First-principles data

Pd₇CuO₁₂ [P2/m], (100) facet by DFT (r2SCAN) => E_surf 0.96 J/m2
Th₂Zn₆Y₂O₆S₇ [P-4m2], (001) facet by DFT (r2SCAN) => E_surf 0.73 J/m2
Pt₃B [P6₃22], (10-11) facet by DFT (r2SCAN) => E_surf 1.61 J/m2
Au₄SmSi₂ [Cmmm], (010) facet by DFT (r2SCAN) => E_surf 0.97 J/m2
InBiO₄ [P2/c], (11-1) facet by DFT (r2SCAN) => E_surf 1.06 J/m2
RbTl2BiSe3 [P213], (111) surface by r2SCAN+rVV10 => E_surf 0.37 J/m2
CuGeB₆ [Cmce], (130) facet by DFT (r2SCAN) (remark: perhaps lowered by a distortion) => E_surf 1.98 J/m2
LiMg6Ni [I4/mmm], (001) surface, no spin by DFT (r2SCAN) => E_surf 0.78 J/m2
ReCaB₄ [Pbam], (041) facet by DFT (r2SCAN) => E_surf 2.17 J/m2
HfZr2C3 [Immm], (001) surface by DFT (r2SCAN) => E_surf 1.77 J/m2
Lu2Zr2O7 [C2/m], (110) surface by DFT (r2SCAN) => E_surf 1.31 J/m2
CrIn₂₈Mg₃N₃₂ [P3m1], (10-10) facet, no spin by DFT (r2SCAN) => E_surf 1.33 J/m2
AlGdO₃ perovskite [Pnma], (112) facet by DFT (r2SCAN) => E_surf 1.58 J/m2
Mg4Sb2O9 [P-3c1], (0001) surface by DFT (r2SCAN) => E_surf 0.96 J/m2
Cr₅Li₄F₃₀ [P-1], (1-10) facet by r2SCAN+U+rVV10 => E_surf 0.22 J/m2
SnPdRhHf₂As [R3m], (11-26) facet by DFT (r2SCAN) (remark: may be polar) => E_surf 1.91 J/m2
Al₂C₃N₆ [R-3c], (10-11) facet by DFT (r2SCAN) => E_surf 0.67 J/m2
Mo₂Zn₃O₉ [P2₁/m], (10-2) facet by DFT (r2SCAN) => E_surf 0.46 J/m2
Bi4GeTe4 [P-3m1], (10-12) surface by r2SCAN+D4 => E_surf 0.43 J/m2
Ba2GdO3F [P4/nmm], (001) surface by DFT (r2SCAN) => E_surf 0.43 J/m2
Sr₂NF [R-3m], (10-14) facet by DFT (r2SCAN) => E_surf 0.55 J/m2
Pd₃Th₃Sb₄ [I-43d], (310) facet by DFT (r2SCAN) (remark: may be polar) => E_surf 1.30 J/m2
BiZrSc [I4/mmm], (001) facet by r2SCAN+rVV10 => E_surf 0.88 J/m2
Mg3Ni5Pt [R-3m], (11-20) surface by DFT (r2SCAN) => E_surf 1.82 J/m2
ZrTe [I4₁md], (103) facet by r2SCAN+rVV10 => E_surf 1.36 J/m2
Au₂Ti₃C₂ [R-3m], (0001) facet by DFT (r2SCAN) => E_surf 0.82 J/m2
MnCe₂N₃ [Immm], (103) facet by DFT (PBEsol) => E_surf 1.60 J/m2
TiSi [P2₁3], (100) facet by DFT (r2SCAN) => E_surf 1.21 J/m2
Tc₂Mo₂C₃ [C2/m], (31-1) facet by DFT (r2SCAN) => E_surf 1.14 J/m2
Sc3V7C8 [I4/m], (110) surface by DFT (r2SCAN) => E_surf 2.15 J/m2
Ir₂TaTi₃O [Fd-3m], (311) facet by DFT (r2SCAN) => E_surf 2.46 J/m2
Ta4CN3 [Fmm2], (001) surface by DFT (r2SCAN) => E_surf 2.78 J/m2